Computed values

Within HSE06 hybrid DFT, In2Al4P3Sb3 in P3m1 is found to have an E_form of -0.36 eV atom⁻¹.
Within HSE06 hybrid DFT, Ga4S5Se3 in P1 (+2.4% isotropic strain within the (001) plane) is found to have a computed minimum direct energy gap of 1.910 eV.
Br2CsFSn in P2_1/m was studied in HSE03+SOC, where its computed minimum direct energy gap equals 3.433 eV.
Within MACE-MPA-0 (machine-learned potential), La3RuZn2 in P4/mmm (-2.4% biaxial strain parallel to (001), zero out-of-plane strain) (remark: without LO-TO splitting) is found to have an ω_max(Γ) of 121 1/cm.
double antiperovskite I2Na6OS was studied in MACE-MPA-0 (machine-learned potential), where its mean atomic volume equals 24.9 Å³/atom.
AsMg2PSr in P3m1 was studied in PET-MAD-S 1.6 (machine-learned potential), where its lowest optical phonon frequency at Γ (imaginary shown as negative) equals 115.7 1/cm.
Within MACE-MPA-0 (machine-learned potential), InO12Sc6Y in R-3 is found to have a bulk modulus K of 160 GPa.
Within v2-sregTM, Ga2Mn in P4/mmm is found to have a density of states within about 0.2 eV of the Fermi energy of 0.415 states/eV per atom, a mean magnitude of the group velocity on the Fermi surface of 5.267 10⁵ m/s, a spin polarisation near the Fermi level of 13.55 % and a largest local spin magnetic moment μ_spin of 2.044 μ_B.